Within DD-PBE0 on HSE06 geometries, Li on Al's site next to Sc on Al's site in wurtzite AlN (P63mc) (charge -1, spin 1/2, about Cs symmetry, nucleus: N with 3 Al at 1.82 to 1.85 Å and 1 Li at 1.95 Å, 3.21 Å from the atom with the most spin, mean of 2 alike) (remark: the sign means little, as η is near 1) is found to have a ¹⁴N nuclear quadrupole coupling constant of 0.56 MHz.